ligand-exchange equilibrium [Sb(OH)4]⁻ + C3H4O4 ⇌ [Sb(C3H2O4)(OH)2(H2O)]⁻ + H2O in water, ligand, in any protonation state: malonate by ωB97M-V/SMD//B3LYP-D4 with no outer waters (remark: not checked against measurements, and ωB97M-V/SMD's mean absolute error on binding constants is 8.1 log units) -> base-10 logarithm of the equilibrium constant at 25 °C 10.5, standard reaction Gibbs energy at 25 °C -60.1 kJ mol⁻¹
pristine (101) facet of anatase TiO2, reaction Ti(HCOO)3* + HCOOH(g) → Ti(HCOO)4* + H* (on O) at a top Ti atom (originally bonded to 5 O), 1.55 nm² cell by rev-vdW-DF2//r2SCAN+rVV10 (remark: not checked against measurements; a state may be metastable; the last uptake includes an O atom's return to its site) -> reaction energy for uptake of the ligand -1.06 eV
cleavage of the Si–H bond in SiH(SiH3)2-H (Si cluster model) by aqueous HF2⁻, 6 further explicit waters, etchant at 1 mol/L, associative path by B3LYP-D4/C-PCM (remark: this method missed its lab check) -> free energy rise between the two structures that determine the ωB97M-V barrier (25 °C) 92.3 kJ mol⁻¹
surface reaction CH2C(O)O_ads → CH2_ads + CO2_ads over Cu(111) by RPBE//rev-vdW-DF2 -> forward activation barrier from the adsorbed reactant 0.81 eV
the reaction Nb(CH3)3Cl2(g) + Si3H8(g) → NbSi2(s) + SiCl2(g) + 5/2 H2(g) + 3 CH4(g) by CCSD(T) with measured sublimation enthalpies and rev-vdW-DF2's formation energy of the solid -> ΔH_298K for the reaction -4.18 eV
regular Si-N bond near the interface of nitrided SiO2 on 4H-SiC(11-20), 0.8 Å into the 4H-SiC from interface 1, total charge 0, reaction: among the atoms of Si-N + HF, a step that breaks F-H and forms Si-F and N-H by DFT (r2SCAN) (remark: one path at one site in one model; a more direct path may be much lower; only H's modes are counted; not checked against measurements) -> zero-point energy correction to the forward activation energy, with hydrogen -0.105 eV, zero-point vibrational energy (ZPVE) correction to the forward barrier height, deuterium case -0.074 eV, ΔZPE of the reverse barrier with hydrogen -0.141 eV, zero-point shift of the backward barrier, ²H -0.100 eV, zero-point energy of the products minus that of the reactants, with hydrogen 0.036 eV, ΔZPE of reaction for D 0.025 eV
process PFBr2(g) + e⁻ → PBr2(g) + F⁺(g) + 2e⁻ by r2SCAN-D4//ωB97X-D3(BJ) (remark: not checked against measurements) -> thermochemical threshold E_th(0 K) 22.33 eV
unsupported 6-cation-layer HfO2 (010) slab cleaved from the monoclinic P21/c phase, with 1 NH3 taken up on each face per 26 Å² cell by r2SCAN+rVV10 (remark: not checked against measurements) -> ⟨M–NH2⟩ bond length for surface NH2 shared by 2 metal centers 2.22 Å, average Bader charge of surface NH2 bonded to 2 cations -0.57 e, ⟨M–O⟩ bond length of 2-coordinated surface O atoms 2.03 Å, mean Bader charge of 2-coordinate oxygen at the surface -1.27 e, ⟨M–O⟩ bond length of 3-coordinated surface O atoms 2.13 Å, mean Bader charge of 3-coordinate oxygen at the surface -1.32 e
gas-phase reaction HfF(OH)3 → Hf(OH)3 + F by ωB97M(2)//PBE0-D3(BJ) (remark: not checked against measurements) -> BDE at 298 K 658.1 kJ mol⁻¹
Al0.67Sc0.33N (wurtzite), Y content 16.7% of cation sites, (0001) film at -3% biaxial strain, one quasi-random Al24Sc16Y8N48 cell, single domain by DFT (PBEsol) (remark: not checked against measurements) -> piezoelectric modulus e33 2.16 C/m², piezoelectric modulus e31 -0.81 C/m², piezoelectric modulus e15 -0.48 C/m², piezoelectric stress constant e31,f of a clamped thin film -2.26 C/m²
2H-AlN, B-vacancy pair (B_Al–V_Al), charge -2, spin 1/2, about C1 symmetry, nucleus: Al with 4 N at 1.87 to 1.95 Å, 1.95 Å from the atom with the most spin by hybrid DFT (HSE06) (remark: the isotropic part lacks core polarization) -> smallest-magnitude principal value of the ²⁷Al hyperfine tensor -24.0 MHz, aluminum-27 A-tensor principal value ranked second by magnitude -26.5 MHz, largest-magnitude principal component of A(²⁷Al) -27.0 MHz
amorphous In-Ga-O with In:Ga = 1:1, H atom (neighbours Ga at 1.61 Å (which has 3 O), Ga at 2.00 Å (5 O); nearest O at 2.53 and 2.54 Å) at an O vacancy holding one H (charge 0; as H on metal; the missing O was bonded to 3 Ga; nearest metals Ga at 1.8 Å, In at 2.0 Å, Ga at 2.7 Å, Ga at 3.3 Å and Ga at 3.4 Å) by DFT (r2SCAN) (remark: not checked against measurements; a learned potential made the glass; this form is never the stable one in HSE06) -> ¹H isotropic hyperfine parameter a 38 MHz, principal value of A(¹H) with the smallest magnitude 35.1 MHz, principal ¹H hyperfine coupling constant of intermediate magnitude 35.9 MHz, ¹H A-tensor principal value (largest by absolute value) 43.0 MHz
pseudomorphic molybdenum on ruthenium (0001) by r2SCAN+rVV10 (remark: this method missed its lab check on wetting) -> differential formation energy per atom of monolayer 1, unstrained bulk metal reference (wetting if negative) 0.22 eV, formation energy per atom of monolayer 2 relative to the unstrained bulk metal 0.38 eV, formation energy per atom of monolayer 3 relative to the unstrained bulk metal 0.45 eV, Δγ for the first monolayer, bulk-metal reference 0.56 J/m², monolayer binding energy per adatom, relative to atoms in vacuum, for the first ML (> 0 if bound) 5.77 eV, overlayer-to-subsurface energy difference per atom, E_sub − E_surf, for the first ML capped by one substrate layer -0.28 eV
reaction SiN(CH3)2* → N(CH3)2* + Si* on Si-terminated C54-TiSi2(111) by rev-vdW-DF2 (remark: the surface itself rearranges) -> d(N–Si) at the transition state for the bond being cleaved 2.53 Å, ν_imag of the transition state (magnitude, slab frozen) 54 cm-1, net Bader charge of the adsorbate at the transition state -0.77 e, E_ZPE(TS) − E_ZPE(IS) -0.02 eV
acetic acid adsorbed on Si(100)-(2×1), with one F on each dimer atom, coverage 0.85 per nm², intact by r2SCAN+rVV10 (remark: at best metastable, as a reacted form is lower in r2SCAN+rVV10) -> net Bader charge of the adsorbate 0.04 e, change in vacuum level on adsorption -0.84 eV
gaseous B2H6, name: diborane by binary-encounter-Bethe (BEB) theory on Hartree-Fock orbitals with an ωB97M-V threshold (remark: not checked against measurements) -> total electron-impact ionization cross section at the peak 5.91 Å², energy of the electron-impact ionisation cross-section maximum 69 eV